ReTi₂S₂Se₄ (P3m1) | MACE-MPA-0 (machine-learned potential) (remark: doubtful: it includes the strain energy of another functional's geometry) | formation energy -0.75 eV/atom
CuAl2PSe2 (I-4m2) | DFT (PBEsol) | mh* (harmonic average over directions) 0.408 m_0 | GH 33.04 GPa | VRH-averaged elastic modulus E 86.86 GPa | elastic constant C11 133.0 GPa | elastic constant C12 39.93 GPa
HgGa₄As₄S (R3m), biaxial ε∥ = +2.4%, (10-10) plane | hybrid DFT (HSE06) | volume 24.2 Å³ per atom
TaP (I41md), -1.5% biaxial strain in the (100) plane | DFT (PBEsol) | energy relative to the unstrained structure 7.744 meV atom⁻¹ | average in-plane stress (σxx + σyy)/2 (tensile > 0) -5.405 GPa
Ti3Mo2Cu (P4/mmm) | EAM (force field) | GH 67.26 GPa | VRH-averaged elastic modulus E 174.9 GPa | elastic constant C11 216.6 GPa | elastic constant C12 115.3 GPa | elastic constant C13 116.1 GPa | elastic constant C33 189.8 GPa
RuCo₃Cu (R3m) | MS1 (remark: doubtful: it includes the strain energy of another functional's geometry) | formation energy 0.07 eV/atom
Pt3Ni5 (R3m), spins ferromagnetic | DFT (LDA) | magnetic moment per atom 0.49 μ_B/atom
C₁₀H₁₂N₂O₈Te₂ (P-1) | rVV10 | lowest Γ-point phonon frequency excluding acoustic modes (imaginary reported as negative) 40.37 cm⁻¹
PdAgSn (P4/nmm) | MACE-MPA-0 (machine-learned potential) (remark: without LO-TO splitting) | highest phonon wavenumber at q = 0 (without LO–TO splitting) 153 cm⁻¹
RbKBrI (P4/mmm), -1.6% biaxial strain in the (110) plane | DFT (PBEsol) | energy relative to the unstrained structure 2.544 meV atom⁻¹ | average in-plane stress (σxx + σyy)/2 (tensile > 0) -0.606 GPa
TlNiAlF₆ (P312), biaxial ε∥ = +1.2%, (0001) plane | DFT (PBEsol) | me* 5.03 m_0
zircon-type scandium orthophosphate (I4₁/amd), +2.4% [100] uniaxial strain, lateral dimensions fixed | DFT (PBEsol) (remark: doubtful) | me* 4.13 m_0
Ag₂InSn (P2₁/m) | optB86b-vdW (remark: doubtful: it includes the strain energy of another functional's geometry) | formation energy 0.03 eV/atom
L12-ordered CoNi₃ | hybrid DFT (HSE06) (remark: doubtful: the cell is unstable against strain in DFT) | elastic constant C11 18.34 GPa | elastic constant C12 268.3 GPa | elastic constant C44 10.04 GPa
CaCu₂Te₂ (P-3m1) | DFT (PBEsol) | formation energy -0.61 eV/atom
AlBN₂ (P2₁/m) | DFT (LDA) | calculated band-gap energy 0.00 eV
Nb4SiC2P (P-6m2) | DFT (PBEsol) | volume 13.5 Å³ per atom
ordered Hf₀.₇₅Zr₀.₂₅S₂ (R-3m), +1.2% uniaxial deformation along [1-100] | HSE06+D3 | unit cell dimension a 7.320 Å | c 18.37 Å | ρ_calc 5.197 g/cm3 | average nearest-neighbor distance 2.535 Å | distance from sulfur to the closest atom in its first coordination shell 2.532 Å | distance from S to its farthest first-shell neighbor 2.565 Å
FeCo₂Sn (P4/mmm) | PBEsol+SOC | calculated band-gap energy 0.00 eV
α-tellurium dioxide, (001) in-plane biaxial strain of +3%, no out-of-plane cell relaxation | hybrid DFT (HSE06) | average nearest-neighbor distance 1.865 Å | distance from oxygen to the closest atom in its first coordination shell 1.865 Å | distance from O to its farthest first-shell neighbor 2.132 Å
CsScH₂P₂O₈ (P2₁/c), +1.5% uniaxial deformation along [100] | DFT (PBEsol) | energy relative to the unstrained structure 0.745 meV atom⁻¹ | uniaxial stress (+ tensile, − compressive) 1.272 GPa
YMnCoGe₂ (I-4m2) | DFT (r2SCAN) | magnetic moment per atom 0.72 μ_B/atom
Zr₄MoN₄ (I4/m), biaxial ε∥ = -0.75%, (001) plane | PET-MAD-S 1.6 (machine-learned potential) | volume 12.7 Å³ per atom
NiAl2Se4 (C2/m) | BEEF-vdW (remark: not the ground state; doubtful) | formation energy -0.53 eV/atom